DFT-r2SCAN predicts that Ce3Sn7 [Cmmm] has an average QTAIM atomic volume of Ce of 22.6 Å3 and an average QTAIM atomic volume of Sn of 29.6 Å3. r2SCAN+rVV10 gives Li2BaIrBr8 [P2/m] a size of the spin moment per iridium atom with spin-orbit interaction included of 0.05 μB. DFT-r2SCAN predicts that the Mössbauer hyperfine parameters of 197Au in tetragonal AlCuAu2 [P4/mmm] has an electric quadrupole splitting at the gold nucleus of -0.93 mm/s, a gold electric field gradient (V_zz) of -8.49 ×10²¹ V/m² and an EFG asymmetry (Au) of 0.41. r2SCAN + spin-orbit coupling gives tetragonal Al8Fe4Th [I4/mmm] an orbital contribution to the Fe magnetic moment with spins oriented along the c axis of 0.076 μB and a local orbital moment on Fe for spin quantisation along the a axis of 0.058 μB. r2SCAN+rVV10 with HSE06 band edges predicts that BiITe on ZrSSe (remark: this method failed a lab check: barrier for holes) has a valence-band offset (ZrSSe minus BiITe) of -0.538 eV. r2SCAN + spin-orbit coupling gives BaFe4Sb2O12 [I4/m] an orbital contribution to the Fe magnetic moment with spins oriented along the c axis of 0.016 μB and a local orbital moment on Fe for spin quantisation along the a axis of 0.015 μB. HSE06 + spin-orbit coupling gives the junction between In0.4375Al0.5625As and In0.5Ga0.5As0.3125P0.6875, strained to GaAs (110) a conduction-band offset (In0.5Ga0.5As0.3125P0.6875 minus In0.4375Al0.5625As) of -0.011 eV. HSE06 + spin-orbit coupling gives p-type conduction in orthorhombic Al2GeO5 [Cmcm] a peak τ-scaled power factor σS²/τ at 300 K of 34 ×10¹⁰ W/(m K² s), a peak τ-scaled power factor σS²/τ at 600 K of 51 ×10¹⁰ W/(m K² s) and a peak τ-scaled power factor σS²/τ at 900 K of 56 ×10¹⁰ W/(m K² s). DFT-r2SCAN gives the β-Ga2O3(010)–lutetium interface an interface energy of -5.73 J/m^2. DFT-r2SCAN predicts that the Mössbauer hyperfine parameters of 197Au in monoclinic AlAuCu4 [C2/m] has an electric quadrupole splitting at the gold nucleus of 0.73 mm/s, a gold electric field gradient (V_zz) of 6.52 ×10²¹ V/m² and an EFG asymmetry (Au) of 0.59. DFT-r2SCAN predicts that a neutral Pm-site vacancy (V_{Pm}) in orthorhombic PdTh2Pm [Cmcm] (Pm-rich) has an E_f (unrelaxed) of 2.93 eV. DFT-r2SCAN gives the Mössbauer hyperfine parameters of 197Au in monoclinic Zn4Au2Ag5 [C2/m] an electric quadrupole splitting at the gold nucleus of -0.67 mm/s, a gold electric field gradient (V_zz) of -6.22 ×10²¹ V/m² and an EFG asymmetry (Au) of 0.30. r2SCAN with HSE06 band edges predicts that substitutional F on the O site (F_{O}) in double perovskite TiMgLa2O6 (site 4e at 0.33 0.22 0.04, in the growth that favours it most) (remark: further charges may be stable) has a formation energy E_f of the defect with charge 0 for a Fermi level at the top of the valence band of 0.63 eV. r2SCAN + spin-orbit coupling predicts that trigonal ordered MnTe0.5Se1.5 [P-3m1] has a magnetic anisotropy field H_K of 18 T. r2SCAN with HSE06 band edges predicts that Zr on V's site in CaZrV2O8 [I-4m2] (site 2b at 0 0 0.5, in the growth that favours it most) has a formation energy E_f of the defect with charge +3 for a Fermi level at the top of the valence band of 0.81 eV, a formation energy E_f of the defect with charge +2 for a Fermi level at the top of the valence band of 0.67 eV and a formation energy E_f of the defect with charge -1 for a Fermi level at the top of the valence band of 5.01 eV. r2SCAN + spin-orbit coupling gives tetragonal CoScAs2 [P4/nmm] a local orbital moment on Co for spin quantisation along the a axis of 0.016 μB. r2SCAN with HSE06 band edges gives substitutional Pr on the Ba site (Pr_{Ba}) in 9R-BaSiO3 (site 6c at 0 0 0.21, in the growth that favours it most) (remark: further charges may be stable) a formation energy with the Fermi level at midgap of -0.44 eV. DFT-r2SCAN predicts that tetragonal AuRh4La2Sb3 [P-4m2] has a gold electric field gradient (V_zz) of 6.59 ×10²¹ V/m² and an EFG asymmetry (Au) of 0.00. r2SCAN+rVV10 with HSE06 band edges predicts that substitutional Ba on the B site (Ba_{B}) in hexagonal BN (in the growth that favours it most) has a formation energy E_f of the defect with charge +1 for a Fermi level at the top of the valence band of 4.90 eV, a formation energy E_f of the defect with charge 0 for a Fermi level at the top of the valence band of 6.42 eV and a formation energy E_f of the defect with charge -1 for a Fermi level at the top of the valence band of 8.81 eV. r2SCAN + spin-orbit coupling gives tetragonal Ni14MoNb [P4/mmm] a magnetic anisotropy energy density of 0.21 MJ/m³ and a magnetic anisotropy ΔE of 0.059 meV per magnetic atom. r2SCAN with HSE06 band edges gives substitutional Mo on the vanadium site (Mo_{V}) in beta-VAgO3 [Cm] (site 2a at 0.42 0 0.64, in equilibrium with the phases into which the crystal would decompose) a formation energy E_f of the defect with charge +1 for a Fermi level at the top of the valence band of -1.26 eV and a formation energy E_f of the defect with charge 0 for a Fermi level at the top of the valence band of 1.02 eV. r2SCAN+rVV10 with HSE06 band edges gives the β-NaFeO2-type lithium gallate (100)/cobalt aluminide (110) interface an n-type Schottky barrier of 1.47 eV. DFT-r2SCAN gives rhombohedral NpRb4O6 [R-3c] an average volume per atom of 21 Å³ per atom. DFT-r2SCAN gives tetragonal Ru5Ta4Sc [P4/mmm] an elastic anisotropy index Aᵁ of 0.78.